Calculated properties

α-Al2O3 in R-3c, no. 167, Mg–C complex (Mg_Al–C_Al), charge +1, spin 1/2, about C1 symmetry, nucleus: O with 4 Al at 1.84 to 1.98 Å, 2.61 Å from the atom with the most spin | HSE06 hybrid DFT | isotropic hyperfine parameter a for ¹⁷O -2.23 MHz | electron–nuclear dipolar coupling constant T for ¹⁷O (A∥ = A_iso + 2T) -4.04 MHz | quadrupolar coupling constant χ of oxygen-17 2.23 MHz | asymmetry of the EFG tensor 0.41 | local spin population from Voronoi analysis 0.020 electrons | p-projected spin magnetization within the atom's PAW sphere 0.018 electrons
m-HfO2, S–Lu complex (S_O–Lu_Hf), charge 0, spin 1/2, on the O site with 3 Hf at a mean 2.08 Å, about C1 symmetry, nucleus: O with 2 Hf at 2.02 to 2.08 Å and 1 Lu at 2.17 Å, 3.06 Å from the atom with the most spin | DD-PBE0 on HSE06 geometries (remark: this charge is never the stable one) | isotropic hyperfine parameter a for ¹⁷O -5.91 MHz | electron–nuclear dipolar coupling constant T for ¹⁷O (A∥ = A_iso + 2T) -3.13 MHz | quadrupolar coupling constant χ of oxygen-17 -1.23 MHz | local spin population from Voronoi analysis 0.021 electrons
ordered Hf0.5Zr0.5O2 in Pc, no. 7, W-on-Hf substitution, polar orthorhombic phase, Hf and Zr in alternate (001) planes, charge 0, spin 1, about C1 symmetry, nucleus: O with 1 W at 2.04 Å, 1 Hf at 2.13 Å and 1 Zr at 2.16 Å, 2.04 Å from the atom with the most spin | DD-PBE0 on HSE06 geometries | isotropic hyperfine parameter a for ¹⁷O 2.08 MHz | electron–nuclear dipolar coupling constant T for ¹⁷O (A∥ = A_iso + 2T) 2.34 MHz | quadrupolar coupling constant χ of oxygen-17 2.82 MHz | local spin population from Voronoi analysis 0.076 electrons
cubic MgO in Fm-3m, no. 225, Ti–Na complex (Ti_Mg–Na_Mg), charge 0, spin 1/2, about Cs symmetry, nucleus: O with 1 Ti at 2.10 Å and 5 Mg at 2.12 to 2.13 Å, 2.1 Å from the atom with the most spin, mean of 2 alike | DD-PBE0 on HSE06 geometries | isotropic hyperfine parameter a for ¹⁷O 0.68 MHz | electron–nuclear dipolar coupling constant T for ¹⁷O (A∥ = A_iso + 2T) -3.78 MHz | quadrupolar coupling constant χ of oxygen-17 0.78 MHz | local spin population from Voronoi analysis 0.026 electrons
zircon-type HfSiO4, Zn-on-Hf substitution, charge -1, spin 1/2, about Cs symmetry, nucleus: O with 1 Si at 1.57 Å and 1 Hf at 2.09 Å, 2.54 Å from the atom with the most spin | PBEsol on HSE06 geometries (remark: this charge is never the stable one) | isotropic hyperfine parameter a for ¹⁷O -10.5 MHz | electron–nuclear dipolar coupling constant T for ¹⁷O (A∥ = A_iso + 2T) -20.9 MHz | local spin population from Voronoi analysis 0.134 electrons
bixbyite In2O3, O–Sn complex (O_i–Sn_In), charge 0, spin 1/2, on the In site with 6 O at a mean 2.19 Å, about C1 symmetry, nucleus: O with 1 Sn at 2.04 Å, 1 In at 2.11 Å and 1 O at 2.14 Å, part of the defect and with the most spin | r²SCAN on HSE06 geometries (remark: this charge is never the stable one; in a test radical the isotropic part was over 25% off the all-electron value) | isotropic hyperfine parameter a for ¹⁷O -77.6 MHz | electron–nuclear dipolar coupling constant T for ¹⁷O (A∥ = A_iso + 2T) -91.3 MHz
rutile SnO2 in P42/mnm, no. 136, Hg-on-Sn substitution, charge +1, spin 1/2, about C2h symmetry, nucleus: O with 1 Hg at 2.04 Å and 2 Sn at 2.11 Å, 3.01 Å from the atom with the most spin, mean of 2 alike | HSE06 hybrid DFT | isotropic hyperfine parameter a for ¹⁷O -8.50 MHz | electron–nuclear dipolar coupling constant T for ¹⁷O (A∥ = A_iso + 2T) -5.95 MHz | quadrupolar coupling constant χ of oxygen-17 -11.3 MHz | asymmetry of the EFG tensor 0.85 | local spin population from Voronoi analysis 0.031 electrons | atomic s spin population ρ_s (PAW sphere) 0.001 electrons
alpha-quartz SiO2 in P3221, no. 154, S–C complex (S_O–C_Si), charge -1, spin 1/2, about C1 symmetry, nucleus: O with 1 C at 1.33 Å and 1 Si at 1.60 Å, 1.33 Å from the atom with the most spin | DD-PBE0 on HSE06 geometries (remark: a lower, rearranged state exists) | isotropic hyperfine parameter a for ¹⁷O -70.4 MHz | electron–nuclear dipolar coupling constant T for ¹⁷O (A∥ = A_iso + 2T) -14.0 MHz | quadrupolar coupling constant χ of oxygen-17 -10.5 MHz | local spin population from Voronoi analysis 0.081 electrons